DFT results

rock-salt RbF (space group Fm-3m), O substituting for F, 1 in 16 by DFT (PBE) => calculated maximum bandgap in the neighbourhood of the Fermi energy 4.110 eV, calculated E$_{LUMO}$ − E$_{HOMO}$ 0.000 eV [experiment: undoped RbF (rock salt, Fm-3m): band gap 10.3 eV (mostly low-temperature values)]